GGA-PBE predicts that Cu6In3Sc2GaO12 [P-31m] (remark: doubtful: it includes the strain energy of another functional's geometry) has a mixing energy relative to Cu2InGaO4 and Cu2InScO4 in the P-3m1 structure of 7.682 meV atom⁻¹.